Calculated properties

Calculations on polar orthorhombic (Pca21) ZrO2 with Lu on 6.25% of the cation sites and compensating vacancies on 1.56% of the O sites ((001) film at 0% biaxial strain, one quasi-random Zr30Lu2O63 cell, lowest unconstrained path found for polarization reversal in 32 formula units) with HSE06 on r2SCAN+rVV10 geometries yield a computed electronic band gap (at the transition state) of 5.35 eV. Calculations on P21/c monoclinic ZrO₂ in which N occupies 1.56% and Cl occupies 1.56% of the anion sites (Zr₃₂O₆₂NCl periodic cell, no epitaxial constraint, relaxed lattice) with HSE06 on r2SCAN+rVV10 geometries (remark: not checked against measurements) yield a computed electronic band gap (counting any defect levels) of 4.94 eV. With HSE06 on r2SCAN+rVV10 geometries, we obtain for cubic zinc-blende AlN with 12.5% of the cations substituted by Zn and 12.5% by Sn (relaxed lattice parameters and positions (zero stress), one Al₃₆Zn₆Sn₆N₄₈ SQS, no configurational averaging) (remark: this method missed its lab check) a computed electronic band gap (counting any defect levels) of 2.91 eV. Calculations on a perovskite SrHfO₃ supercell of 8 formula units with 1 Hf replaced by Zn and another 2 by Ta (energetically most favorable arrangement found, stress-free cell (P1̄)) with HSE06 on r2SCAN+rVV10 geometries (remark: not checked against measurements) yield a computed electronic band gap of 4.40 eV. Calculations on GaN in the NaCl (B1) structure containing 8.33% beryllium and 8.33% zirconium on the metal sites (relaxed lattice parameters and positions (zero stress), one Ga₄₀Be₄Zr₄N₄₈ SQS, no configurational averaging) with HSE06 on r2SCAN+rVV10 geometries (remark: this method missed its lab check) yield a computed electronic band gap (counting any defect levels) of 2.54 eV. Calculations on polar Pca2₁ Hf₀.₅Zr₀.₅O₂ containing Eu on 6.25% of cation sites together with compensating O-site vacancies on 1.56% of O sites (relaxed lattice parameters and positions (zero stress), one Hf₁₅Zr₁₅Eu₂O₆₃ SQS, no configurational averaging) with HSE06 on r2SCAN+rVV10 geometries (remark: not checked against measurements; 4f levels left out) yield a computed electronic band gap (counting any defect levels) of 4.87 eV. Calculations on an antiparallel bilayer of GaSe-type AlTe in AbbA CbbC stacking (sites lettered from the bottom, anions in capitals) with HSE06 on r2SCAN+rVV10 geometries (remark: not checked against measurements) yield a computed electronic band gap of 2.02 eV. With HSE06 on r2SCAN+rVV10 geometries, we obtain for polar Pca2₁ HfO₂ containing Y on 6.25% of cation sites together with compensating O-site vacancies on 1.56% of O sites (+1% biaxially strained (001) film, disorder represented by a single Hf₃₀Y₂O₆₃ SQS, concerted polarization flip along the tetragonal pathway) (remark: the tetragonal structure is no minimum here, so the path may pass by others) a computed electronic band gap (at the transition state) of 5.35 eV. Calculations on wurtzite AlN with Hf on 2.08% of the cation sites and C on 2.08% of the anion sites (stress-free, one quasi-random Al47HfCN47 cell, uniform polarization reversal through the layered hexagonal structure) with HSE06 on r2SCAN+rVV10 geometries yield a computed electronic band gap (at the transition state) of 4.48 eV. Calculations on antipolar orthorhombic (Pbca) ZrO2 with La on 6.25% of the cation sites and compensating vacancies on 1.56% of the O sites (clamped to the polar phase's (001) plane at +1% biaxial strain, in its own lowest orientation, one quasi-random Zr30La2O63 cell) with LDA (remark: not checked against measurements) yield a computed electronic band gap (counting any defect levels) of 3.50 eV. Calculations on a parallel bilayer of MoSi2N4 in AbBcBbA BcCaCcB stacking (under a vertical pressure of 4 GPa, sites lettered from the bottom, anions in capitals) with HSE06 on r2SCAN+rVV10 geometries (remark: not checked against measurements) yield a computed electronic band gap of 2.07 eV. With HSE06 on r2SCAN+rVV10 geometries, we obtain for a bilayer of H-WSeTe (Se-W-Te from the bottom) on H-WSeTe (Te-W-Se from the bottom) in AbA CbC stacking (sites lettered from the bottom, anions in capitals) (remark: not checked against measurements) a computed electronic band gap of 1.35 eV. With HSE06 on r2SCAN+rVV10 geometries, we obtain for anatase-type TiO₂ doped with 1 Ti-site Sb and 1 O-site N per 16 formula units (lowest-energy configuration found, zero stress, space group Pm) (remark: not checked against measurements) a computed electronic band gap of 3.08 eV. Calculations on Be-doped layered hexagonal ZnO (8.33% of cation sites, layers held flat) (pinned to the wurtzite polymorph's (0001) surface mesh, biaxial in-plane strain of +2%, cation disorder from a single Zn₄₄Be₄O₄₈ SQS) with LDA (remark: the same calculation in HSE06 missed its lab check) yield a computed electronic band gap (counting any defect levels) of 1.27 eV. With HSE06 on r2SCAN+rVV10 geometries, we obtain for an anatase TiO₂ supercell of 16 formula units with 3 P and 1 Li substituting for Ti (lowest-energy configuration found, zero stress, space group P1) (remark: not checked against measurements) a computed electronic band gap of 4.13 eV. With HSE06 on r2SCAN+rVV10 geometries, we obtain for antipolar orthorhombic (Pbca) HfO2 with Mg on 3.12% of the cation sites and W on 3.12% of the cation sites (stress-free, one quasi-random Hf30MgWO64 cell) (remark: not checked against measurements) a computed electronic band gap (counting any defect levels) of 3.89 eV.